We ran DFT (PBE) on Sr2RuNbO6 in P4/mmm (+0.8% biaxial strain in the (110) plane) and found that its mean atomic volume is 13.1 Å^3/atom.